First-principles data

## PbSnTe2 [R-3m], (11-20) surface, 9.0 Å film
r²SCAN results
remark: doubtful: it includes the strain energy of another functional's geometry
surface energy: 0.3 J m⁻²

## SnGe3 [P3m1], P substituting for Sn (next to 1 Ge and 3 Sn), 11.1% P
r²SCAN results
density of states N(E) averaged over approximately E_F ± 0.4 eV: 0.149 states/eV per atom

## rock-salt VC [Fm-3m], (001) surface, 16.5 Å film
PBEsol results
surface energy: 1.5 J m⁻²
observed: VC (Fm-3m): mean surface energy = 1.35 J/m²

## GeO2, (001)-oriented film, film thickness ~11 Å
r²SCAN results
E_vac − E_VBM: 8.5 eV

## TaW5(100) surface [P2/m], film thickness 10.9 Å
LDA results
work function φ: 4.4 eV

## BN [P-6m2], sheet, 3 layers
r²SCAN+rVV10 results
E_vac − E_VBM: 6.0 eV

## ordered Sc0.75In0.25N(110) surface [P4/mmm], film thickness 6.8 Å
PBE results
electron affinity (EA): 2.8 eV

## Zn2SiO4 [Pbam]
rigid-ion Morse (force field) results
remark: without LO-TO splitting
maximum zone-center phonon frequency (no LO-TO splitting): 902 cm⁻¹

## Pt2Sn3 [P63/mmc], neutral H interstitial, 30-atom supercell, Pt-rich conditions
r²SCAN results
remark: doubtful: it includes the strain energy of another functional's geometry
energy of formation: 1.1 eV

## ordered Hg0.8Cd0.2Se0.2Te0.8(11-20) surface [R3m], film thickness 9.1 Å
r²SCAN0 results
E_vac − E_VBM: 5.9 eV

## HfOTe [P3m1]
r²SCAN results
a-axis lattice constant: 3.562 Å
cell parameter along the c axis: 5.637 Å

## Au5CuSn6 [P-3m1]
LDA results
density of states N(E) averaged over approximately E_F ± 0.4 eV: 0.359 states/eV per atom

## MoS2TaTe2 [Cm], two-dimensional (2D) nanosheet, 2-layer
PBE+D3(BJ) results
mean NN distance: 2.531 Å
distance between the outermost atomic planes: 10.33 Å
average interlayer spacing: 6.767 Å

## BaIPSr(11-20) surface [R3m], film thickness 4.6 Å
LDA results
electron affinity (EA): 2.2 eV

## BiSbTe3, two-dimensional (2D) nanosheet
HSE06 results
calculated widest band gap in the vicinity of the Fermi level: 1.145 eV
calculated energy separation between the highest filled and lowest empty states: 1.145 eV

## GeMnPd, (10-10)-oriented film, thickness ≈ 10 Å, Pt substituted for the outermost Pd
PBEsol results
magnetic moment per atom: 1.2 μB per atom

## Sn2Ge5C [Pm]
r²SCAN results
remark: doubtful: it includes the strain energy of another functional's geometry
formation energy from the elements: 0.6 eV/atom

## ordered Ga0.8Al0.2P0.2As0.8 [I-4m2]
r²SCAN+rVV10 results
calculated lowest direct band-gap energy E_dir: 1.425 eV

## FLi2(11-20) surface [P-3m1], film thickness 7.2 Å
LDA results
remark: doubtful: it includes the strain energy of another functional's geometry
surface energy: 0.5 J m⁻²

## TiWTaC3 [P3m1], (11-20) surface, 9.2 Å film
MACE-MPA-0 (machine-learned potential) results
surface energy: 2.6 J m⁻²

## NZr(10-10) surface [P63/mmc], film thickness 8.2 Å
PBE results
remark: doubtful: it includes the strain energy of another functional's geometry
surface energy: 2.2 J m⁻²

## zincblende HgSe(110) surface, film thickness 11.1 Å
PBEsol results
electron affinity (EA): 5.1 eV

## L12 MnPt3(111) surface, film thickness 6.7 Å
r²SCAN results
magnetic moment per atom: 1.2 μB per atom

## ordered In0.25Ga0.25Al0.5N [I-4], neutral Ga on the In site, 32-atom supercell, referenced to the pure elements
PBE results
energy of formation: -1.1 eV